Simulation summary

Compound; Symmetry; Functional; Result
Co3Bi; #2; r²SCAN+rVV10; ΔEf 0.0 eV/atom
NaSr11Ti8V4N24; #8; r²SCAN; net magnetic moment μ 0.0 μB/atom
Mn13O16(PO4)2; #98; HSE; mean atomic volume 11 Å^3/atom
AgSn2As3; Cc; r²SCAN+rVV10; mean atomic volume 27 Å^3/atom
PdHfO4; #14; r²SCAN; mean atomic volume 12 Å^3/atom
BaSr2Mn4Cd2As4; #139; r²SCAN; incompressibility 44 GPa
BaTe3 (barium tritelluride); #113; HSE; calculated band gap 1.5 eV
Nb2Fe; #139; GGA-PBEsol; net magnetic moment μ 0.2 μB/atom
FePd6Au; #225; r²SCAN; "maximum magnetic moment on an individual atom 3.62 μB; saturation magnetic polarisation Js 0.52 T; modulus of the electron spin polarization P(EF) 63 %; magnetic energy difference ΔE = E_other − EFM (lowest-energy other order) 61 meV per magnetic atom"
Mo2Te3; #11; r²SCAN+rVV10; net magnetic moment μ 0.0 μB/atom
MnRu2Al3(01-11) surface; #164; r²SCAN; surface energy per unit area 2.3 J/m²
AgSbTe; #62; r²SCAN+rVV10; "ρ_calc 6.07 g cm⁻³; energy relative to competing phases 64 meV atom⁻¹; energy of cohesion 2.84 eV/atom; density of states at the Fermi energy 0.08 per eV per atom"